Simulation summary

Task: estimate the HSE06 on r2SCAN geometries result for an O atom (bonded to 3 In at 2.07 to 2.21 Å) in amorphous InGaZnO4 (defect-free, quenched sample 6) (remark: such values missed their lab check; a learned potential made the glass).
Answer: quadrupole coupling C_Q of ¹⁷O 4.55 MHz